Simulation summary

Compound  Case  Theory  Remark  Result
freestanding (111)-oriented ZrO2 thin film 3 cation layers thick, cut from the ferroelectric orthorhombic Pca2_1 phase  polar axis c, with 4 × (O replaced by 2 F) on each face per 46 Å² cell  r2SCAN+rVV10  not checked against measurements; it may have no barrier to the lower form; only metastable  effective coordination number (ECoN) of cation layer 1 from the positive polar face 6.4; effective coordination number (ECoN) of cation layer 2 from the positive polar face 6.4; effective coordination number (ECoN) of cation layer 3 from the positive polar face 6.4
T-phase (P42/nmc) HfO2 (100) film with 8 layers of metal ions and vacuum on both sides  indexed on a 3.6 × 3.6 × 5.2 Å cell, with 1 × (O added as a peroxide) on each face per 37 Å² cell  r2SCAN+rVV10  not checked against measurements; it may have no barrier to the lower form; only metastable  effective co-ordination number of cation layer 1, counting inwards from each face and averaging the two 5.7; effective co-ordination number of cation layer 2, counting inwards from each face and averaging the two 7.2; effective co-ordination number of cation layer 3, counting inwards from each face and averaging the two 7.1; effective co-ordination number of cation layer 4, counting inwards from each face and averaging the two 6.8
a free-standing (001) film of 6 cation layers cut from non-polar orthorhombic (Pbcn) Hf0.5Zr0.5O2  indexed on a 5.0 × 5.7 × 5.2 Å cell, Hf and Zr in alternate planes, with 2 H2O taken up on each face per 28 Å² cell  r2SCAN+rVV10  not checked against measurements  effective co-ordination number of cation layer 1, counting inwards from each face and averaging the two 5.8; effective co-ordination number of cation layer 2, counting inwards from each face and averaging the two 5.8; effective co-ordination number of cation layer 3, counting inwards from each face and averaging the two 5.8